| crystal | space group | method | magnetic moment [μB per atom] |
|---|---|---|---|
| Sr2NiTaO6 | Fm-3m | r2SCAN+U | 0.10 |
| Ir2Mn2Ti2GeSi | P-4m2 | r2SCAN | 0.00 |
| Ti5Te | P-62m | r2SCAN | 0.02 |
| NpLi8O6 | R-3 | r2SCAN | 0.20 |
| AlIr6Ti5 | Immm | r2SCAN | 0.00 |
| Ca8In2Al | Immm | r2SCAN | 0.03 |
| YbTl3Cl6 | P2_1/c | r2SCAN+rVV10 | 0.00 |
| ZnCoY6 | I4/mmm | r2SCAN | 0.00 |
| NpTlRb2F8 | I-4m2 | r2SCAN+U | 0.17 |
| Zn2Ni3O8 | P63mc | r2SCAN+U | 0.00 |
| MnGe3I8 | R-3m | r2SCAN+U+rVV10 | 0.00 |
| Na2Mn(CO3)(SO4) | P21/m | r2SCAN+U | 0.00 |
| Ir5Rh6Fe | Immm | r2SCAN | 0.00 |
| Cd3Ce | Fm-3m | r2SCAN | 0.00 |
| Zn5Mn3 | Cmmm | r2SCAN | 0.46 |
| CeFrTe2 | R-3m | r2SCAN+rVV10 | 0.00 |